Simulation summary

Calculations on ZnGa4 in Ccce (same cell size and shape as AuGa4) with r²SCAN (remark: doubtful) yield a mean density of states in a window of roughly ±0.4 eV centred on E_F of 0.331 states/eV per atom.
With LDA, we obtain for MoTeO6 in Pmn21 (remark: doubtful: the average over energy may be far from the value at the Fermi level itself, and can even change the other way) a mean density of states in a window of roughly ±0.4 eV centred on E_F of 0.177 states/eV per atom.
Calculations on AgCuAl3 in P3m1 with PBEsol yield a mean density of states in a window of roughly ±0.4 eV centred on E_F of 0.281 states/eV per atom.
Calculations on Si8C7Ge in Pm (-1% biaxial strain in the (001) plane) with PBE+D3(BJ) yield a mean density of states in a window of roughly ±0.4 eV centred on E_F of 0.092 states/eV per atom.
Calculations on Ag5Pb2O6 in P-31m ((11-20) in-plane biaxial strain of -1.5%, no out-of-plane cell relaxation) with WC yield a mean density of states in a window of roughly ±0.4 eV centred on E_F of 0.114 states/eV per atom.
Calculations on MoReSn2S8 in P3m1 (biaxial ε_∥ = -2%, (0001) plane) with PBE+D3(BJ) yield a mean density of states in a window of roughly ±0.4 eV centred on E_F of 0.255 states/eV per atom, a strain energy of 12.18 meV atom⁻¹ and a mean in-plane stress (negative in compression) of -5.091 GPa.
With rVV10, we obtain for Al2B4N5P in Cm (at 0.5 GPa) a mean density of states in a window of roughly ±0.4 eV centred on E_F of 0.092 states/eV per atom.
With r²SCAN+D3(BJ), we obtain for simple cubic tin a mean density of states in a window of roughly ±0.4 eV centred on E_F of 0.522 states/eV per atom.
With PBE+D3(BJ), we obtain for WMoSe2Te2 in P21/m ((001) in-plane biaxial strain of +1.6%, no out-of-plane cell relaxation) a mean density of states in a window of roughly ±0.4 eV centred on E_F of 0.318 states/eV per atom, a strain energy of 6.824 meV atom⁻¹ and a mean in-plane stress (negative in compression) of 2.987 GPa.
Calculations on SnSTe in P3m1 with r²SCAN+D3(BJ) yield a mean density of states in a window of roughly ±0.4 eV centred on E_F of 0.257 states/eV per atom.
With LAK, we obtain for Ti6CN5 in C2/m (biaxial ε_∥ = +1.5%, (100) plane) a mean density of states in a window of roughly ±0.4 eV centred on E_F of 0.356 states/eV per atom.
Calculations on Ni5AgIn6 in Pmmm with r²SCAN yield a mean density of states in a window of roughly ±0.4 eV centred on E_F of 0.502 states/eV per atom.